Computed values

formula, symmetry, system, functional, remark, result
zinc-blende Ge0.5Si0.5, -, point defect Sr_Ge, r2SCAN with HSE06 band edges, further charges may be stable, emission width at 300 K (hole capture at charge -1) 0.22 eV
ordered Ga0.8Al0.2Sb, R3m, "point defect V_Al, at the defect's most favorable μ limit", r2SCAN+rVV10 with HSE06 band edges, -, formation energy with Fermi level in mid gap 1.81 eV
Ta2Sb2S7, Imm2, "F on S's site, site 4d at 0 0.31 0.18, in the growth that favours it most", r2SCAN+rVV10 with HSE06 band edges, -, formation energy with Fermi level at valence band top (charge +1) 0.98 eV; formation energy with Fermi level at valence band top (charge -1) 0.94 eV
α-NaFeO2-type SrHfN2, R-3m, "point defect N_i, at the defect's most favorable μ limit", r2SCAN with HSE06 band edges, further charges may be stable, formation energy with Fermi level in mid gap 3.48 eV
Sc2MgTi, P4/mmm, "(100) surface, ending in Mg (out of MgTi) over 2 Sc and, on the other side, ending in Ti (out of MgTi) over 2 Sc", r2SCAN meta-GGA, -, mean surface energy 1.45 J/m²; mean tensile surface stress averaged over directions 1.1 N/m
monoclinic ZrO2, P21/c, (Cl_O–Ca_Zr) defect complex, HSE06 hybrid DFT, shallow levels aren't counted, lowest stable charge -2 e
Cd0.886Zn0.114Se, P63mc, configurationally random alloy, HSE06 hybrid DFT, -, calculated band gap 1.65 eV
Nb1.875Bi0.125O5, C2/c, configurationally random alloy, HSE06 hybrid DFT, -, calculated band gap with spin-orbit coupling 3.32 eV